Computed values

r2SCAN meta-GGA predicts that Ca₂AgSn₅ [I4̄2m] has an unscreened free-electron (Drude) plasma energy of 4.56 eV, an unscreened plasma energy (minimum over polarisation directions) of 3.42 eV, a lowest plasmon energy ħω_pl of 12.70 eV, a −Re(ε)/Im(ε) at a wavelength of 633 nm of 0.70, a solar absorptance of an opaque sample of 28 % and a fraction of daylight transmitted by a 10-nm-thick film of 17 %.
r2SCAN meta-GGA predicts that ScRhP [P6̄2m] has an unscreened free-electron (Drude) plasma energy of 2.93 eV, an unscreened plasma energy (minimum over polarisation directions) of 2.22 eV, a lowest plasmon energy ħω_pl of 18.88 eV, a solar absorptance of an opaque sample of 53 %, a fraction of daylight transmitted by a 10-nm-thick film of 30 % and a hyperbolic spectral bandwidth Δ(ħω) of 0.00 eV.
r2SCAN meta-GGA gives Zr₄SnSbN₂ [P6̄m2] an unscreened free-electron (Drude) plasma energy of 4.72 eV, an unscreened plasma energy (minimum over polarisation directions) of 3.31 eV, a lowest plasmon energy ħω_pl of 15.76 eV, a solar absorptance of an opaque sample of 40 %, a fraction of daylight transmitted by a 10-nm-thick film of 22 % and a hyperbolic spectral bandwidth Δ(ħω) of 0.00 eV.
r²SCAN+rVV10 predicts that TlMo₃Te₃ [P6₃/m] has an unscreened free-electron (Drude) plasma energy of 1.53 eV, an unscreened plasma energy (minimum over polarisation directions) of 0.22 eV, a lowest plasmon energy ħω_pl of 0.59 eV, an onset of interband transitions of 0.84 eV, a transparency bandwidth above the plasmon resonance of 0.25 eV and a solar absorptance of an opaque sample of 56 %.
r2SCAN meta-GGA predicts that Y₃As₂Se [P3̄m1] has an unscreened free-electron (Drude) plasma energy of 3.90 eV, an unscreened plasma energy (minimum over polarisation directions) of 3.18 eV, a lowest plasmon energy ħω_pl of 1.39 eV, a transparency bandwidth above the plasmon resonance of 0.44 eV, a solar absorptance of an opaque sample of 60 % and a fraction of daylight transmitted by a 10-nm-thick film of 61 %.
r2SCAN meta-GGA gives Sr₃Ag₄Ge₂ [C2/m] an unscreened free-electron (Drude) plasma energy of 2.76 eV, an unscreened plasma energy (minimum over polarisation directions) of 0.84 eV, a lowest plasmon energy ħω_pl of 10.54 eV, a −Re(ε)/Im(ε) at a wavelength of 633 nm of 0.48, a solar absorptance of an opaque sample of 42 % and a fraction of daylight transmitted by a 10-nm-thick film of 35 %.
r2SCAN meta-GGA predicts that Rh₅Ir₇ [C2/m] has an unscreened free-electron (Drude) plasma energy of 6.75 eV, an unscreened plasma energy (minimum over polarisation directions) of 6.01 eV, a −Re(ε)/Im(ε) at a wavelength of 633 nm of 0.93, a solar absorptance of an opaque sample of 20 %, a fraction of daylight transmitted by a 10-nm-thick film of 10 % and a hyperbolic spectral bandwidth Δ(ħω) of 0.00 eV.
r2SCAN meta-GGA predicts that YNi₂Al₅ [I4/mmm] has an unscreened free-electron (Drude) plasma energy of 5.40 eV, an unscreened plasma energy (minimum over polarisation directions) of 4.37 eV, a lowest plasmon energy ħω_pl of 16.28 eV, a solar absorptance of an opaque sample of 42 %, a fraction of daylight transmitted by a 10-nm-thick film of 29 % and a hyperbolic spectral bandwidth Δ(ħω) of 0.00 eV.